With r2SCAN, we obtain for Cu$_6$InO$_8$ [Fm-3m, No. 225] an average vibrational frequency of the copper atoms of 231 cm^-1, an average vibrational frequency of the indium atoms of 169 cm^-1 and an average vibrational frequency of the oxygen atoms of 451 cm^-1. With HSE06 + SOC, we obtain for n-type carriers in NH$_4$NaPO$_3$F·H$_2$O [Pc, No. 7] a Seebeck coefficient α for a doping density of 1e+18/cm³ at 600 K of -499 uV/K, a Seebeck coefficient α for a doping density of 1e+19/cm³ at 600 K of -304 uV/K and a Seebeck coefficient α for a doping density of 1e+20/cm³ at 600 K of -128 uV/K.